Mn2PtNi5 (space group Pbam, No. 55) by DFT-PBEsol -> average DOS within approximately ±0.4 eV of the Fermi level 1.091 states/eV per atom, spin polarization around the Fermi energy 17.94 %, maximum local spin moment 3.145 μB
Ir12Cu12Al23Ga (space group Cmm2) by DFT-PBEsol -> average DOS within approximately ±0.4 eV of the Fermi level 0.097 states/eV per atom
Ti3Cu (space group Pm-3n), neutral C interstitial, 32-atom cell by hybrid DFT (HSE06) -> average DOS within approximately ±0.4 eV of the Fermi level 0.669 states/eV per atom
Y2ScAs2 (space group P4/mbm, No. 127), neutral scandium vacancy, supercell size: 30 atoms by hybrid DFT (HSE06) -> average DOS within approximately ±0.4 eV of the Fermi level 0.481 states/eV per atom
A15 Ta3Au (space group Pm-3n, No. 223), copper on the gold site, sublattice concentration 1/8 by r2SCAN+SOC -> average DOS within approximately ±0.4 eV of the Fermi level 0.988 states/eV per atom
Ta2W3 (space group R-3m, No. 166) by DFT (LDA) -> average DOS within approximately ±0.4 eV of the Fermi level 0.471 states/eV per atom
TaSe2 (space group R-3m, No. 166) by DFT (LDA) -> average DOS within approximately ±0.4 eV of the Fermi level 0.501 states/eV per atom
infinite-layer CaCuO2, iridium on the copper site, sublattice concentration 1/8 by hybrid DFT (HSE06) -> average DOS within approximately ±0.4 eV of the Fermi level 0.004 states/eV per atom, total spin moment m_s of the cell 2 μB, maximum local spin moment 0.665 μB